{"formula": "Sn4S2TeSe5", "sg": "Pm, #6", "xc": "PET-OMAD-S (machine-learned potential)", "remark": "doubtful: it includes the strain energy of another functional's geometry", "energy of mixing from Sn2SSe3 and Sn2STe3 in the P2/m structure [meV/atom]": 8.822}
{"formula": "Sn2STe2Se", "sg": "P2/m, #10", "xc": "PBEsol+D3(BJ)", "remark": "doubtful: it includes the strain energy of another functional's geometry", "energy of mixing from Sn2SSe3 and Sn2STe3 in the P2/m structure [meV/atom]": 19.93}